Simulation summary

PBEsol+DMFT run on orthorhombic HfTi2C [Cmmm, No. 65], (100)-oriented surface, slab thickness = 6.9 Å finished: largest lasting magnetic moment of any d shell in the paramagnetic regime = 0.201 μ_B, largest unscreened (instantaneous) d-shell local moment = 1.581 μ_B, QP mass enhancement = 1.132
PBEsol+DMFT run on cubic Nb2MoCo [Fm-3m, No. 225], (110)-oriented surface, slab thickness = 6.6 Å finished: largest lasting magnetic moment of any d shell in the paramagnetic regime = 0.768 μ_B, largest unscreened (instantaneous) d-shell local moment = 1.775 μ_B, QP mass enhancement = 1.460
PBEsol+DMFT run on tetragonal CrMn2Pt [P4/mmm, No. 123] finished: largest lasting magnetic moment of any d shell in the paramagnetic regime = 1.585 μ_B, largest unscreened (instantaneous) d-shell local moment = 2.569 μ_B
PBEsol+DMFT run on VPt3Se5Te3 [P3m1] finished: largest lasting magnetic moment of any d shell in the paramagnetic regime = 2.076 μ_B, largest unscreened (instantaneous) d-shell local moment = 2.553 μ_B
PBEsol+DMFT run on Pd4AuSn [C2/m], (100) surface, 8.4 Å film finished: largest lasting magnetic moment of any d shell in the paramagnetic regime = 0.014 μ_B, largest unscreened (instantaneous) d-shell local moment = 0.652 μ_B, QP mass enhancement = 1.031
PBEsol+DMFT run on B2 CoFe, Li on the Fe site, 1-in-16 replacement finished: largest lasting magnetic moment of any d shell in the paramagnetic regime = 2.438 μ_B, largest unscreened (instantaneous) d-shell local moment = 2.704 μ_B
PBEsol+DMFT run on Pt4NiAu [P4/mmm], (110) surface, 7.8 Å film finished: largest lasting magnetic moment of any d shell in the paramagnetic regime = 0.542 μ_B, largest unscreened (instantaneous) d-shell local moment = 1.083 μ_B, QP mass enhancement = 1.393
PBEsol+DMFT run on rhombohedral Ca4HfNb3N8 [R-3m, No. 166], O on the N site (next to 3 Ca and 3 Nb), with 12.5% oxygen finished: largest lasting magnetic moment of any d shell in the paramagnetic regime = 0.183 μ_B, largest unscreened (instantaneous) d-shell local moment = 1.567 μ_B
PBEsol+DMFT run on tetragonal KFeO2 [I-42d, No. 122], Ag on the K site, 1-in-8 replacement finished: largest lasting magnetic moment of any d shell in the paramagnetic regime = 4.645 μ_B, largest unscreened (instantaneous) d-shell local moment = 4.678 μ_B
PBEsol+DMFT run on monoclinic MnGeCl4 [C2/m, No. 12], neutral Cu interstitial, supercell of 36 atoms finished: largest lasting magnetic moment of any d shell in the paramagnetic regime = 4.870 μ_B, largest unscreened (instantaneous) d-shell local moment = 4.883 μ_B
PBEsol+DMFT run on hexagonal NbW3S4Se4 [P-6m2, No. 187], neutral vacancy on the Se sublattice (site 1 of 2), supercell of 36 atoms finished: largest lasting magnetic moment of any d shell in the paramagnetic regime = 0.223 μ_B, largest unscreened (instantaneous) d-shell local moment = 1.690 μ_B
PBEsol+DMFT run on orthorhombic FePt3Ni4 [Immm, No. 71] finished: largest lasting magnetic moment of any d shell in the paramagnetic regime = 2.758 μ_B, largest unscreened (instantaneous) d-shell local moment = 2.932 μ_B